Computed values

- Be2ZnSe3 in Cc, (010) surface, 5.6 Å film: DFT-LDA IP 6.12 eV
- HfTi3N in Amm2: DFT (PBEsol) V/N 15.2 Å³ per atom
- Ru4AuAl5 in P4/mmm, (101) surface plane, 8.9 Å film: r2SCAN meta-GGA E_vac − E_F 3.84 eV
- CaGe2O5 in P-1, Rh substituting for Ge (site 1 of 3), 1 in 8: r2SCAN meta-GGA net magnetic moment of the simulation cell (spin only) 1 μB, highest spin magnetic moment among all atomic sites 0.491 μB
- CsTl3K4S4 in Pm: r2SCAN meta-GGA (remark: doubtful: the cell and its end members may not have kept one structure) energy relative to the composition-weighted average of CsKS and TlKS in their Pnma forms 19.53 meV/atom
- Zr3TiNb2Sn2Pb in Amm2: HSE06 hybrid DFT V/N 21.2 Å³ per atom
- Hf2Sb in I4/mmm, Si(Sb) center, 1 in 16: optB88-vdW (remark: doubtful: it includes the strain energy of another functional's geometry) substitutional energy -0.01 eV
- TlBr in P63/mmc, Pb substituting for Tl, 1 in 18: HSE06 hybrid DFT calculated largest spacing between adjacent energy levels near the Fermi level 2.429 eV, calculated gap between the highest occupied and lowest unoccupied levels 0.000 eV [lab value: undoped TlBr (CsCl type, Pm-3m): band gap = 2.68 eV]
- RhPCl2 in P3m1: vdW-DF2 V/N 22.2 Å³ per atom
- TaCrB4 in P6/mmm, (11-20) surface plane, 9.2 Å film: HSE06 hybrid DFT (remark: doubtful: it includes the strain energy of another functional's geometry) γ_surf 3.39 J/m2
- ZrTeS4 in P2/m, two-dimensional (2D) nanosheet, 3 layers: HSE06+D3 IP 6.24 eV
- NbPdZn2 in P4/mmm, (110) surface, 8.1 Å film: r2SCAN meta-GGA calculated E_g 0.00 eV
- Zr2Ta2Rh in I4/mmm, (110) surface, 7.0 Å film: HSE06 hybrid DFT calculated E_g 0.00 eV
- BaZrF6 in Cmme, (110) surface, 15.8 Å film: HSE06 hybrid DFT calculated E_g^dir 8.556 eV
- SrAlSi2 in P-3m1, neutral Va(Sr) center, 32-atom cell: r2SCAN meta-GGA DOS near E_F (about ±0.4 eV) 0.221 states/eV per atom
- ordered RuGe0.25Si0.75 in P4/mmm, In(Ge) center, 1 in 4: DFT (PBEsol) DOS near E_F (about ±0.4 eV) 0.221 states/eV per atom
- Sr2ScSbO6 in C2/m, neutral Li(i) center, 30-atom cell, from the pure elements: r2SCAN meta-GGA formation energy 2.56 eV
- Ti4TaGe3 in I4/mcm, neutral Va(Ge) center (next to 2 Ta and 8 Ti), 32-atom cell, from the pure elements: HSE06 hybrid DFT (remark: doubtful: it includes the strain energy of another functional's geometry) formation energy 4.18 eV
- Zr2VS4Te2 in Cm: r2SCAN meta-GGA (remark: doubtful: it includes the strain energy of another functional's geometry) ΔH_f -1.29 eV/atom
- Ti2TaMo6 in C2/m, (010) surface, 13.2 Å film: rMS-RPBEl DOS near E_F (about ±0.2 eV) 0.915 states/eV per atom
- Ru3Pt5 in P4/mmm: r2SCAN meta-GGA calculated E_g 0.00 eV
- TaMo2Se6 in Cm, sheet, 2 layers: r²SCAN+D3(BJ) mean NN distance 2.536 Å, thickness excluding van der Waals radii 9.735 Å, mean interlayer spacing ⟨d⟩ 6.381 Å
- CuCo2As2O8 in P-1, (001) surface plane, 6.2 Å film: r²SCAN+rVV10 CBM depth below vacuum 6.19 eV
- BaSr2Pd2 in Cmc2_1, (100) surface plane, 6.7 Å film: DFT (PBEsol) DOS near E_F (about ±0.2 eV) 0.735 states/eV per atom
- Sr2IrGe in Amm2, (110) surface plane, 9.5 Å film: BLYP calculated E_g 0.00 eV
- Pd5Ag2Te in I4mm, neutral Ag(Pd) center (12-fold site), 32-atom cell, from the pure elements: r2SCAN meta-GGA formation energy 0.33 eV
- MoCoSi in F-43m, (110) surface plane, 7.8 Å film: DFT (PBEsol) IP 4.86 eV
- TaNb2Ru3GeSi2 in Amm2: DFT (PBEsol) DOS near E_F (about ±0.4 eV) 0.671 states/eV per atom, ω_max(Γ) of the simulation cell 407.6 cm⁻¹
- Mg2Cr2O7 in C2/m, (110) surface, 14.8 Å film: HSE06 hybrid DFT IP 5.59 eV
- RbKSrCr2O8 in R3m: SOGGA calculated E_g 2.79 eV
- Sc2Pt4Zn3 in C2/m: DFT (PBEsol) R(589 nm) 54.52 %, n at 589 nm 3.226, imaginary refractive index (589 nm) 3.243, n at 193 nm 1.558, imaginary refractive index (193 nm) 2.205
- α-RuP4: r²SCAN+rVV10 calculated E_g 0.95 eV [lab value: band gap = 0.38 eV (r, CdP4 type, powder, 300 to 500 K, thermal gap, twice the resistivity activation energy, resistivity vs temperature)]